| Compound | Space group | Case | Theory | Calculated widest gap near the Fermi level [eV] | Calculated gap between filled and empty levels [eV] | expt. |
|---|---|---|---|---|---|---|
| Zr2Sn3S7Se3 | P1 | Ti-on-Zr substitution (Ti_{Zr}) (next to 6 S), 1 in 4 | HSE06+D3(BJ) | 1.318 | 1.318 | - |
| Zn2SiO4 phase II | - | C-on-Si substitution (C_{Si}), 1 in 8 | DFT-HSE06 | 4.566 | 4.566 | undoped Zn2SiO4 (willemite, R-3): band gap 5.4 eV |
| CsAuSe2S | C2/c | - | HSEsol | 2.224 | 2.224 | - |
| AgC2O2 | P21/c | - | DFT-r2SCAN | 2.021 | 2.021 | - |
| MgZnGa4O8 | C2/m | Si-on-Ga substitution (Si_{Ga}) (4-fold site), 1 in 8 | DFT-PBEsol | 1.500 | 0.000 | undoped Zn0.5Mg0.5Ga2O4 (alloy, spinel, Fd-3m): optical gap 4.75 eV (single crystal, 298 K, direct, from α² extrapolation, optical absorption) |
| CdZn6S7 | R3m | - | r²SCANh | 2.777 | 2.777 | - |
| Ga4Se3S | P-6m2 | - | r²SCAN+D3(BJ) | 1.360 | 1.360 | - |
| cryolite (Na3AlF6) | - | - | PBE0 | 9.955 | 9.955 | - |